{"formula": "BF₃ on the rutile SnO₂ (110) surface, bare", "case": "molecular adsorbate, areal density 0.78 nm⁻²", "xc": "r2SCAN+rVV10", "remark": "at best metastable, as a reacted form is lower in r2SCAN+rVV10", "shortest bond from adsorbate F to surface Sn [Å]": 2.20, "shortest bond from adsorbate B to surface O [Å]": 1.53, "largest change in boron-fluorine bond length on adsorption [Å]": 0.141}
{"formula": "extra tungsten atom in porous organosilicate glass (SiCOH) with a 2:3 methyl-to-Si ratio", "case": "lowest-energy site per supercell, averaged over supercells", "xc": "PBEsol on r2SCAN geometries", "remark": "not checked against measurements; the glass is a bond-switching model", "(+/2+) level relative to the valence band maximum [eV]": 1.17}
{"formula": "monoclinic hafnium(IV) oxide", "sg": "P2₁/c, no. 14", "case": "Al at the Hf position neighboring La at the Hf position, charge -1, spin 1/2, about C1 symmetry, nucleus: Al with 6 O at 1.85 to 2.22 Å, part of the defect, 1.87 Å from the atom with the most spin", "xc": "HSE06", "remark": "this charge is never the stable one; the isotropic part lacks core polarization", "a_iso(²⁷Al) [MHz]": -12.2, "axial part b of the aluminum-27 hyperfine interaction (A∥ = A_iso + 2b) [MHz]": 0.83}
{"formula": "α-quartz SiO2(0001) with 9.7 geminal silanols per nm²", "case": "etch step (*O)2SiF2 + HF(g) + NH3(g) → (*O)SiF3 + *OH + NH3(g) (HF breaking the Si-O back bond, with NH3 as the proton's relay), 1.44 nm² cell", "xc": "ωB97M-V//r2SCAN+rVV10", "remark": "not checked against measurements", "co-adsorption energy of both molecules before reaction (negative if bound) [eV]": -1.34, "ΔE (separated reactants → separated products) [eV]": -0.02, "ΔE (separated reactants → separated products, best site) [eV]": -0.37, "ΔE_rxn (separated reactants → adsorbed products, before desorption) [eV]": -0.59}
{"formula": "AlCp adsorbed on Al/Cu-terminated θ-CuAl2(101)", "xc": "detailed balance with unit sticking on rev-vdW-DF2", "remark": "this method missed its lab check on binding energies", "log10(k_des/s⁻¹) at 200 °C": -0.8, "log10(k_des/s⁻¹) at 300 °C": 2.1, "log10(k_des/s⁻¹) at 400 °C": 4.0}
{"formula": "a-HfO₂ between platinum (111) contacts", "case": "Hf atom (bonded to 5 O at 2.03 to 2.12 Å and 2 Pt at 2.95 to 3.15 Å; 4.2 Å from the defect's centre; 2.7 Å into the amorphous HfO2 from the electrode's outer plane) at H on O's site (1.9 Å into the amorphous HfO2 from the electrode's outer plane) in a stack", "xc": "PBEsol ΔSCF on r2SCAN geometries", "remark": "atoms' shifts narrowly missed their lab check; one small model of the interface; the stack has a lower, rebuilt form; includes a wider rearrangement of the stack; atoms move off their sites; the oxide's binding energies are probably too high", "Hf 4f chemical shift with respect to HfF₄ vapour (solid's binding energy from the Fermi level, vapour's from the vacuum level) [eV]": -9.57}
{"formula": "Si2N2O", "sg": "Cmc21", "case": "Ni on Si's site, charge -2, spin 1, about C1 symmetry, nucleus: Si with 1 O at 1.65 Å and 3 N at 1.65 to 1.76 Å, 2.99 Å from the atom with the most spin", "xc": "r2SCAN on HSE06 geometries", "remark": "the isotropic part lacks core polarization", "A_iso(²⁹Si) [MHz]": 2.93, "²⁹Si anisotropic hyperfine parameter b (with A∥ = a + 2b) [MHz]": -0.40}
{"formula": "diffusion of the pair of substitutional Zn and a vacancy on Si sites along the (211) twin boundary in C11b MoSi2", "xc": "r2SCAN", "remark": "not checked against measurements", "Em along [12̄0] [eV]": 1.76, "Em along [215̄] [eV]": 1.76, "excess migration barrier over bulk for the easiest direction [eV]": 1.12}
{"formula": "zinc-blende Si₀.₅Ge₀.₅", "case": "P at the Ge position neighboring P at the Si position, an ordered alloy, charge +1, spin 1/2, about C3v symmetry, nucleus: Ge with 4 Si at 2.40 Å, 5.98 Å from the atom with the most spin, mean of 3 alike", "xc": "r2SCAN on HSE06 geometries", "net spin within the atom's Voronoi cell [electrons]": 0.012}
{"formula": "amorphous Ga-Zn oxide (Ga:Zn = 2:1)", "case": "Ga atom (bonded to 4 O; 3.41 Å from the defect) at an O vacancy holding one H (charge +1; as H on metal; the missing O was bonded to 2 Ga and 1 Zn; nearest metals Ga at 1.8 Å, Zn at 2.1 Å, Ga at 2.7 Å, Ga at 3.6 Å and Ga at 3.6 Å)", "xc": "LAK on r2SCAN geometries", "remark": "such values missed their lab check; a learned potential made the glass", "C_Q(⁷¹Ga) [MHz]": -11.4}
{"formula": "H_Al defect 5.5 Å beneath the Al-terminated (110) surface of γ-TiAl", "case": "indices of the four-atom cell, H sits at the side of the vacancy, whose formation is included", "xc": "BEEF-vdW on rescaled rev-vdW-DF2 geometries", "remark": "the same calculation in rev-vdW-DF2 missed its lab check on pure metals", "replacement energy of Al by H, with ½ H₂(g) as the H source and solid Al as the Al reservoir [eV]": 2.24}
{"formula": "oxygen vacancy with an added fluorine atom near the interface of amorphous SiO₂ deposited on monolayer MoS₂", "case": "at a depth of 1.8 Å in amorphous SiO₂ from interface 1", "xc": "HSE06+D3(BJ)", "remark": "one site in one model; shallow levels aren't counted; includes a wider rearrangement of the stack", "stable charge state with the Fermi level at the VBM of monolayer MoS₂ [e]": 1, "energetically favored charge state for a Fermi energy at the bottom of the conduction band of single-layer MoS₂ [e]": 0.00}
{"formula": "gaseous CuF2", "case": "name: copper difluoride", "xc": "binary-encounter-Bethe (BEB) theory on G0W0 levels//ωB97X-D3(BJ)", "remark": "not checked against measurements", "peak electron-impact total ionization cross section (TICS) [Å²]": 5.67, "electron energy E_max at peak ionization cross section [eV]": 126}
{"formula": "Bi_1 on Al(100)", "xc": "transition-state theory on RPBE with r2SCAN+rVV10's prefactor", "remark": "the same calculation in r2SCAN+rVV10 missed its lab check on barriers", "k_hop per path along the easiest direction (T = 25 °C) [s⁻¹]": 340, "k_hop per path along the easiest direction (T = 100 °C) [s⁻¹]": 29000, "k_hop per path along the easiest direction (T = 250 °C) [s⁻¹]": 4.6e+06, "k_hop per path along the easiest direction (T = 400 °C) [s⁻¹]": 7.7e+07}
{"formula": "hydroxylated anatase TiO₂(001) with 4.7 terminal OH/nm²", "case": "reaction O-H* + Ti(NEt2)4 → O-Ti(NEt2)3* + HNEt2 (first ligand exchange), 1.28 nm² supercell", "xc": "RPBE//r2SCAN+rVV10", "remark": "not checked against measurements", "energy of the separated products relative to the separated reactants [eV]": -0.32, "ΔE_rxn from the separated reactants to the separated products, at the most favourable site found [eV]": -0.68, "ΔE_rxn from the separated reactants to the adsorbed products, prior to desorption [eV]": 0.92, "desorption energy E_des (gaseous product) [eV]": -1.24}
{"formula": "ordered Hf₀.₅Zr₀.₅O₂", "sg": "Pc, no. 7", "case": "Al at the Hf position neighboring the H interstitial, polar orthorhombic phase, Hf and Zr in alternate (001) planes, charge -1, spin 1/2, about C1 symmetry, nucleus: Zr with 7 O at 2.07 to 2.25 Å, 3.54 Å from the atom with the most spin", "xc": "r2SCAN on HSE06 geometries", "remark": "hardly checked against measurements for such a metal; this charge is never the stable one; much of the isotropic part may be the PAW potential's error; the isotropic part is numerically unsure by about 3 MHz; the orbital term is left out, and may be large; the isotropic part lacks core polarization; in a test radical the isotropic part was over 25% off the all-electron value", "isotropic hyperfine parameter a for zirconium-91 [MHz]": -11.1}